DFT results

hydrogen interstitial defect in amorphous In-Ga-Zn oxide of metal composition In:Ga:Zn = 1:2:1, 171-atom model no. 8; DD-PBE0 (remark: a learned potential made the glass; the activation energy is too high, to judge by measurements); long-range migration barrier from the deepest site (charge +1): 1.75 eV
CH₃CH(CH₃)CH₃ on N/Ti-terminated TiN(100); detailed balance with unit sticking on optB88-vdW//rev-vdW-DF2 (remark: the same calculation in rev-vdW-DF2 missed its lab check on binding energies); log10 of the desorption rate constant in s⁻¹ (200 °C): 10.1; log10 of the desorption rate constant in s⁻¹ (300 °C): 10.9; log10 of the desorption rate constant in s⁻¹ (400 °C): 11.4